crystal	space group	case	theory	remark	computed bandgap energy [eV]	lab value
monoclinic ordered Mg0.25Cd0.75S0.25Se0.75	Cm, #8	-	HSEsol	-	1.88	-
BaIrRh2In4	R-3m	(10-10) surface, 6.5 Å film	HSE06 hybrid DFT	-	0.00	-
tetragonal LaNi4Si2	I4/mcm, #140	(101) surface plane, t_film = 12.8 Å	HSEsol	-	0.00	-
orthorhombic ordered HfZr5Al0.5Ga0.5Sb2	Imm2, #44	-	HSE12	-	0.00	-
tetragonal VW2GeSi5	I4mm, #107	(110) surface plane, t_film = 9.0 Å	DFT-LDA	-	0.00	-
tetragonal MgBeZn2O4	I-42m, #121	(100) surface plane, t_film = 11.0 Å	HSE06 hybrid DFT	-	2.11	-
cubic Ti2MoPd	Fm-3m, #225	(110) surface plane, t_film = 8.8 Å	HSE06 hybrid DFT	-	0.00	-
trigonal Ti5V7	P-3m1, #164	(10-10) surface plane, t_film = 4.3 Å	HSE06 hybrid DFT	-	0.00	-
cubic CdO	Fm-3m, #225	-	HSE06+D3(BJ)	-	0.89	band gap 0.84 eV (rocksalt, 300 K, indirect)
monoclinic Y6AsSb5	C2/m, #12	(010) surface plane, t_film = 19.3 Å	HSE06 hybrid DFT	-	0.00	-
Nb2Se	P4/nmm	sheet, 1 layer	DFT-LDA	-	0.00	-
monoclinic Ti6CN3	P21/m, #11	(100) surface plane, t_film = 8.0 Å	HSE06 hybrid DFT	-	0.00	-
tetragonal Cs2VF4	I4/mmm, #139	(100) surface plane, t_film = 10.6 Å	HSE03	not the ground state	1.52	-
monoclinic SrCu2In5	C2/m, #12	(010) surface plane, t_film = 7.8 Å	HSE12	-	0.00	-
orthorhombic ScCo2Mg	Cmcm, #63	-	HSE06 hybrid DFT	-	0.00	-
orthorhombic ScTi2N2	Immm, #71	(010) surface plane, t_film = 6.2 Å	HSE06 hybrid DFT	-	0.00	-
orthorhombic ZrMoO4	Cmmm, #65	(100) surface plane, t_film = 10.0 Å	PBEsol+DMFT	-	0.00	-
hexagonal HfN	P63/mmc, #194	-	HISS	-	0.00	HfN (Fm-3m): band gap 0 eV (a metal, no gap)
cubic CuZnAs	F-43m, #216	(110) surface plane, t_film = 8.1 Å	HSE06 hybrid DFT	-	0.00	-
MnFeSi2	P21	(100) surface, 8.9 Å film	DFT (PBEsol)	-	0.00	-
triclinic Fe6Pd3PtNi4	P1, #1	-	DFT (PBEsol)	-	0.00	-
monoclinic Ga2AlAs3	C2, #5	(100) surface plane, t_film = 18.0 Å	rSCAN	-	1.25	-
monoclinic BaSrPbGe	C2, #5	-	HSE06 hybrid DFT	-	0.00	-
tetragonal SrAu2Zn2	I4/mmm, #139	(100) surface plane, t_film = 4.2 Å	HSE06 hybrid DFT	-	0.00	-
CeCoGeH	P4/nmm	(101) surface, 10.4 Å film	DFT (PBEsol)	-	0.00	-
Ca3Pd2Ga3Ge	P-62m	(10-10) surface, 18.8 Å film	r²SCAN+SOC	-	0.00	-
orthorhombic BaSn2Te3	Pmc21, #26	(110) surface plane, t_film = 4.1 Å	r2SCAN meta-GGA	-	1.49	-
tetragonal LaRhGa4Si2	P4/mmm, #123	-	rev-vdW-DF2	-	0.00	-
monoclinic Pd2Au2Ag3	C2/m, #12	(100) surface plane, t_film = 8.8 Å	r2SCAN meta-GGA	-	0.00	-
SrAl	-	(11-20) film, about 9 Å thick, with In for the outermost Al	r2SCAN meta-GGA	-	0.00	-
cubic ScPdNiGa	F-43m, #216	(110) surface plane, t_film = 8.7 Å	HSE06 hybrid DFT	-	0.00	-
tetragonal Y3Cu2Al	P4/mmm, #123	-	HSE06 hybrid DFT	-	0.00	-